Calculated properties

compound, symmetry, system, functional, remark, hole effective mass mh* harmonically averaged over directions [m₀]
Cu3TeS3Cl, R3m, "(10-10)-plane biaxial strain: -2.4%, cell clamped out of plane", PW91, doubtful, 0.862